compound; system; theory; remark; thermochemical onset at 0 K [eV]
gas-phase dissociative ionization e⁻ + hfac → CF3CCHC(O)CF3 + O⁺ + 2 e⁻; parent molecule: the neutral radical of the hexafluoroacetylacetonato ligand; PBE0-D3(BJ)//ωB97X-D3(BJ); not checked against measurements; 19.17
the gas-phase dissociative electron attachment e⁻ + NEt2 → NEt + C2H5⁻; parent molecule: diethylaminyl radical; CCSD(T)//ωB97X-D3(BJ); not checked against measurements; 3.35
dissociative electron ionisation of an isolated YCl2 molecule into YCl⁺, atomic chlorine and 2 outgoing electrons; -; ωB97M-V//ωB97X-D3(BJ); not checked against measurements; 11.46
the gas-phase ion-pair formation e⁻ + HC3N → NCC⁻ + CH⁺ + e⁻; parent molecule: cyanoacetylene; ωB97M-V//ωB97X-D3(BJ); not checked against measurements; 16.98
gas-phase dissociative electron attachment e⁻ + SiH2(py) → SiH(py)⁻ + H; py: pyridine; r2SCAN-D4//ωB97X-D3(BJ); not checked against measurements; 2.04
Cl-loss channel forming CFBr⁻ in DEA to gaseous CFClBr; -; CCSD(T)//ωB97X-D3(BJ); not checked against measurements; 1.22
Br-loss channel forming SiFClI⁻ in DEA to gaseous SiFClBrI; -; CCSD(T)//ωB97X-D3(BJ); not checked against measurements; 0.92
gas-phase ion-pair formation e⁻ + ZrCp(OH) → ZrCp⁺ + OH⁻ + e⁻; -; PBE0-D3(BJ)//ωB97X-D3(BJ); not checked against measurements; 9.34
the gas-phase dissociative electron attachment e⁻ + WF3 → WF2 + F⁻; -; B2GP-PLYP-D3(BJ)//ωB97X-D3(BJ); "not checked against measurements; a ground state's spin is unsure"; 1.86
gas-phase dissociative ionization e⁻ + TiF2(NMe2)2 → TiF2(NMe2)⁺ + NMe2 + 2 e⁻; -; PBE0-D3(BJ)//ωB97X-D3(BJ); not checked against measurements; 10.52
ion-pair production in the gas phase (e + Al(CF3)Cl2 → AlCl2⁺ + CF3⁻ + e); -; ωB97M-V//ωB97X-D3(BJ); not checked against measurements; 9.28
the gas-phase dissociative electron attachment e⁻ + PdBr2 → PdBr + Br⁻; -; B2GP-PLYP-D3(BJ)//ωB97X-D3(BJ); not checked against measurements; -1.27
gas-phase dissociative electron attachment e⁻ + SnMe3(iPr) → SnMe3⁻ + iPr; -; ωB97M-V//ωB97X-D3(BJ); not checked against measurements; 1.09
the gas-phase dissociative ionization e⁻ + CHFCl2 → CHCl2 + F⁺ + 2 e⁻; -; B2GP-PLYP-D3(BJ)//ωB97X-D3(BJ); this method's mean absolute error is over its lab check's limit; 21.89
the gas-phase dissociative electron attachment e⁻ + MoCp(CO)(NO) → MoCp(NO)⁻ + CO; -; ωB97M-V//ωB97X-D3(BJ); "not checked against measurements; far from the other functionals; the double hybrid and the other functionals disagree"; 0.58
the gas-phase ion-pair formation e⁻ + SiH(OH) → SiH⁺ + OH⁻ + e⁻; -; ωB97M-V//ωB97X-D3(BJ); not checked against measurements; 11.20